At the r2SCAN level, rubidium lead manganese iodide (RbPbMn2I8) (P-3, no. 147) shows a mean spins with what they induce (Mn) of 4.5 μB.